Calculated properties

Sn2BaO3 (space group C2/c, No. 15), sheared by +1.5% between the [001] and [010] axes
functional: HSE06 hybrid DFT
calculated Eg: 1.7 eV

MgMoO4 (space group I41/amd)
functional: r2SCAN meta-GGA
mh* (harmonic average over directions): 4.122 mₑ